First-principles data

Task: estimate the r²SCAN+U result for Mn4O7F (space group Pc, no. 7).
Answer: intraband plasma frequency 0.56 eV, √⟨v_F²⟩ 1.63 ×10⁵ m/s, bulk resistivity × electron mean free path 271 ×10⁻¹⁶ Ω m², ωp,min 0.49 eV, plasma frequency along the direction where it is highest 0.63 eV and product of resistivity and electron mean free path along the most favourable axis 222 ×10⁻¹⁶ Ω m²

Task: estimate the DFT (r2SCAN) result for Ca3PdGe3 (space group Cmcm).
Answer: intraband plasma frequency 2.13 eV, √⟨v_F²⟩ 3.41 ×10⁵ m/s, bulk resistivity × electron mean free path 40.9 ×10⁻¹⁶ Ω m², ωp,min 0.93 eV, plasma frequency along the direction where it is highest 2.85 eV and product of resistivity and electron mean free path along the most favourable axis 24.9 ×10⁻¹⁶ Ω m²

Task: estimate the DFT (r2SCAN) result for Ca5Pt (space group Pnma, no. 62).
Answer: intraband plasma frequency 2.51 eV, √⟨v_F²⟩ 3.33 ×10⁵ m/s, bulk resistivity × electron mean free path 27.9 ×10⁻¹⁶ Ω m², ωp,min 2.28 eV, plasma frequency along the direction where it is highest 2.80 eV and product of resistivity and electron mean free path along the most favourable axis 23.6 ×10⁻¹⁶ Ω m²

Task: estimate the DFT (r2SCAN) result for RhCu3Zn6 (space group P21/m).
Answer: intraband plasma frequency 5.21 eV, √⟨v_F²⟩ 7.33 ×10⁵ m/s, bulk resistivity × electron mean free path 14.1 ×10⁻¹⁶ Ω m², ωp,min 4.40 eV, plasma frequency along the direction where it is highest 5.83 eV and product of resistivity and electron mean free path along the most favourable axis 11.6 ×10⁻¹⁶ Ω m²

Q: What does DFT (r2SCAN) give for VMoB2 (space group Pmc21, no. 26)?
A: The intraband plasma frequency is 5.07 eV, the √⟨v_F²⟩ is 4.35 ×10⁵ m/s, the bulk resistivity × electron mean free path is 9.45 ×10⁻¹⁶ Ω m², the ωp,min is 4.66 eV, the plasma frequency along the direction where it is highest is 5.72 eV and the product of resistivity and electron mean free path along the most favourable axis is 7.85 ×10⁻¹⁶ Ω m².

Task: estimate the DFT (r2SCAN) result for Sc6Ni2Pd (space group Immm).
Answer: intraband plasma frequency 1.94 eV, √⟨v_F²⟩ 1.79 ×10⁵ m/s, bulk resistivity × electron mean free path 25.1 ×10⁻¹⁶ Ω m², ωp,min 1.59 eV, plasma frequency along the direction where it is highest 2.16 eV and product of resistivity and electron mean free path along the most favourable axis 19.0 ×10⁻¹⁶ Ω m²

Task: estimate the DFT (r2SCAN) result for LaAu3Si2 (space group C2/m, no. 12).
Answer: intraband plasma frequency 3.55 eV, √⟨v_F²⟩ 5.28 ×10⁵ m/s, bulk resistivity × electron mean free path 22.7 ×10⁻¹⁶ Ω m², ωp,min 2.60 eV, plasma frequency along the direction where it is highest 4.34 eV and product of resistivity and electron mean free path along the most favourable axis 16.1 ×10⁻¹⁶ Ω m²

Q: What does DFT (r2SCAN) give for Ru2Rh3Pt (space group Cmcm, no. 63)?
A: The intraband plasma frequency is 5.77 eV, the √⟨v_F²⟩ is 4.04 ×10⁵ m/s, the bulk resistivity × electron mean free path is 6.46 ×10⁻¹⁶ Ω m², the ωp,min is 4.75 eV, the plasma frequency along the direction where it is highest is 6.82 eV and the product of resistivity and electron mean free path along the most favourable axis is 4.65 ×10⁻¹⁶ Ω m².